First-principles data

rev-vdW-DF2 predicts that Cp adsorbed on W(110) has a shortest bond from adsorbate C to surface W of 2.22 Å and a longest C-C bond length within the adsorbate of 1.52 Å.